Simulation summary

Calculations on HfSi2N4 (space group R-3m) with HSE06 yield a magnetization M of 0.00 μB/atom. Calculations on Ti(SO4)(OH)2 (space group P-1) with r2SCAN yield a magnetization M of 0.00 μB/atom. Calculations on K3BiO (space group Cm) with r2SCAN+rVV10 yield a magnetization M of 0.00 μB/atom. Calculations on Tc5CoGe2 (space group Amm2) with r2SCAN yield a magnetization M of 0.00 μB/atom. Calculations on NbOI3 (space group C2) with r2SCAN+rVV10 yield a magnetization M of 0.00 μB/atom. With r2SCAN, we obtain for Fe4BeGeB2 (space group I4/mcm) a magnetization M of 0.00 μB/atom. Calculations on V14Mo14PoO76 (space group R3) with r2SCAN+rVV10 yield a magnetization M of 0.00 μB/atom. With r2SCAN+rVV10, we obtain for Sn2Te2Se (space group C2/m) a magnetization M of 0.00 μB/atom.